{"formula": "La₃MgIr₂ intermetallic", "sg": "Ibam, no. 72", "xc": "DFT (r2SCAN)", "imaginary part of the interband dielectric function at 0.5 eV": 53, "imaginary part of the interband dielectric function at 0.75 eV": 43, "imaginary part of the interband dielectric function at 1 eV": 35, "imaginary part of the interband dielectric function at 1.25 eV": 29, "imaginary part of the interband dielectric function at 1.5 eV": 26, "imaginary part of the interband dielectric function at 2 eV": 10}
{"formula": "MgRuSn intermetallic", "sg": "P4/nmm, no. 129", "xc": "DFT (r2SCAN)", "imaginary part of the interband dielectric function at 0.5 eV": 14, "imaginary part of the interband dielectric function at 0.75 eV": 17, "imaginary part of the interband dielectric function at 1 eV": 27, "imaginary part of the interband dielectric function at 1.25 eV": 41, "imaginary part of the interband dielectric function at 1.5 eV": 25, "imaginary part of the interband dielectric function at 2 eV": 16}
{"formula": "Ca₃NiIn₃Sn₂ intermetallic", "sg": "P-62m, no. 189", "xc": "DFT (r2SCAN)", "imaginary part of the interband dielectric function at 0.5 eV": 19, "imaginary part of the interband dielectric function at 0.75 eV": 20, "imaginary part of the interband dielectric function at 1 eV": 33, "imaginary part of the interband dielectric function at 1.25 eV": 37, "imaginary part of the interband dielectric function at 1.5 eV": 29, "imaginary part of the interband dielectric function at 2 eV": 23}
{"formula": "TiRhIr intermetallic", "sg": "P6₃/mmc, no. 194", "xc": "DFT (r2SCAN)", "imaginary part of the interband dielectric function at 0.5 eV": 52, "imaginary part of the interband dielectric function at 0.75 eV": 36, "imaginary part of the interband dielectric function at 1 eV": 17, "imaginary part of the interband dielectric function at 1.25 eV": 15, "imaginary part of the interband dielectric function at 1.5 eV": 22, "imaginary part of the interband dielectric function at 2 eV": 39}
{"formula": "La₂Rh₂In intermetallic", "sg": "Immm, no. 71", "xc": "DFT (r2SCAN)", "imaginary part of the interband dielectric function at 3 eV": 18, "imaginary part of the interband dielectric function at 5 eV": 6.4}
{"formula": "Ba₂RhAgGa intermetallic", "sg": "P4/nmm, no. 129", "xc": "DFT (r2SCAN)", "imaginary part of the interband dielectric function at 3 eV": 6.8, "imaginary part of the interband dielectric function at 5 eV": 2.7}
{"formula": "Ag₅Te₂Se₂", "sg": "C2/m, no. 12", "xc": "r2SCAN+rVV10", "imaginary part of the interband dielectric function at 3 eV": 9.4, "imaginary part of the interband dielectric function at 5 eV": 8.2}
{"formula": "ErNiGa intermetallic", "sg": "Pnma, no. 62", "xc": "DFT (r2SCAN)", "imaginary part of the interband dielectric function at 0.5 eV": 84, "imaginary part of the interband dielectric function at 0.75 eV": 61, "imaginary part of the interband dielectric function at 1 eV": 35, "imaginary part of the interband dielectric function at 1.25 eV": 24, "imaginary part of the interband dielectric function at 1.5 eV": 20, "imaginary part of the interband dielectric function at 2 eV": 18}